{"compound": "(O2)_i in low-density a-InGaZnO4 (ρ = 5.53 g cm⁻³)", "system": "site next to a void, relaxing at q = 0 to triplet O2 with one O–Zn bond of 2.28 Å and no metal bond on the other O", "method": "HSE06 hybrid DFT", "remark": "a learned potential made the glass; not checked against measurements, and a related check on crystals missed; one site in one model", "transition level below conduction band (0/-2) [eV]": 0.46, "transition level below conduction band (0/-1) [eV]": 0.79, "transition level below conduction band (-1/-2) [eV]": 0.13}